First-principles data

HSE06 run on Ruddlesden-Popper NaYTiO4 [Pbcm, No. 57], (011) surface, 2 O termination above Na2Y2Ti2O4, from the bulk band edges finished: ionisation energy = 6.0 eV
r²SCAN+rVV10 with HSE06 band edges run on BaLaAgSe2S [Cmcm, No. 63], K_Ba, at the allowed chemical potentials that minimize its formation energy (remark: further charges may be stable) finished: formation energy (E_F = E_g/2) = -0.08 eV
CCSD(T) embedded in RPA+ run on AlN, C migration by the interstitial mechanism, wurtzite, charge -2 (remark: In r2SCAN a form with the displaced host atom further from the guest, or the host further rearranged, lies up to 0.1 eV below the lowest compact form; this method missed its lab check) finished: migration energy for three-dimensional diffusion = 1.74 eV
r²SCAN run on Al2O3, C migration by the interstitial mechanism, corundum, charge +4 (remark: r2SCAN's barrier changed by +0.65 eV from the smaller supercell to the larger, so it may not be converged in the cell's size; this method missed its lab check) finished: migration energy for three-dimensional diffusion = 4.06 eV
HSE06 run on InGeSe3 [P-31m], (0001) surface, ending in 3 Se over Ge, from the bulk band edges finished: electron affinity (EA) = 4.8 eV
r²SCAN run on cobalt monogermanide (CoGe) [Pnma, No. 62], (001) surface, Ge termination above Co finished: local magnetic moment of the topmost Co atoms = 1.05 Bohr magnetons
r²SCAN on a learned potential's paths run on magnesium dioxide (MgO2) [Pa-3, No. 205], magnesium vacancy migration, ion charge: 2, path: the easiest finished: migration energy = 1.89 eV
r²SCAN with HSE06 band edges run on CaAl4S7 [Pmn21, No. 31], V_S, 4b (0.12 0.31 0.31), allowed μ_i giving the lowest defect E_form (remark: further charges may be stable) finished: formation energy E_f of the defect with charge +2 for a Fermi level at the top of the valence band = -2.16 eV, formation energy E_f of the defect with charge +1 for a Fermi level at the top of the valence band = -0.15 eV, formation energy E_f of the defect with charge 0 for a Fermi level at the top of the valence band = 1.16 eV, formation energy E_f of the defect with charge -1 for a Fermi level at the top of the valence band = 5.14 eV, formation energy E_f of the defect with charge -2 for a Fermi level at the top of the valence band = 9.18 eV